compound  system  theory  remark  result
fluorosilicate glass (SiOF) with 7 atomic percent fluorine (model composition Si₃₆F₈O₆₈)  reaction Si-O + NH3 → Si-NH2 + H-O of one molecule with one Si-O bond, lowest found in a search over such bonds  r2SCAN+rVV10  barely checked against measurements; the glass is a bond-switching model; probably about 0.2 eV too low, to judge by coupled cluster on molecules  transition state energy E_TS (referenced to the free gas and pristine glass) 0.39 eV
Cu₂O(100) with 5.6 bridging OH/nm² (model of native copper oxide)  reaction O-H* + MoO2Br2 → O-MoOBr2(OH)*, 1.43 nm² cell  rev-vdW-DF2//r2SCAN+rVV10  r2SCAN+rVV10 missed its lab check on barriers  transition-state energy referenced to the reactants at infinite separation 0.15 eV
a-Al₂O₃ with a surface OH coverage of 7.2 per nm²  reaction [C4H9O3P]H* + Ru(EtCp)2 → [C4H9O3P]Ru(EtCp)* + EtCpH (Ru(EtCp)2 = bis(ethylcyclopentadienyl)ruthenium) at a full inhibitor layer of butylphosphonic acid (bound by BuPO3H2 + OH* → PC4H10O3* + H2O; 5.4 per nm²), 1.11 nm² cell  rev-vdW-DF2//r2SCAN+rVV10  not checked against measurements; an unconfirmed saddle; one patch of a glass that a learned potential made; the reference layer relaxed to a lower form; the slab has a lower form  transition-state energy referenced to the reactants at infinite separation 2.86 eV; activation energy from the adsorbed state 3.53 eV
amorphous WO₃ with 4.1 OH/nm² (model of the native oxide on W)  reaction [C2H3O2]* + MoO2Cl2 → Cl* + [C2H3O2]MoO2Cl at a full inhibitor layer of acetic acid (bound by AcOH + OH* → C2H3O2* + H2O; 3.4 per nm²), 1.46 nm² cell  HSE06-D3(BJ)//r2SCAN+rVV10  not checked against measurements; one patch of a glass that a learned potential made  transition-state energy referenced to the reactants at infinite separation 1.24 eV; activation energy from the adsorbed state 2.30 eV; energy change of reaction from isolated reactants to adsorbed products -0.33 eV; energy of the separated products relative to the separated reactants 0.12 eV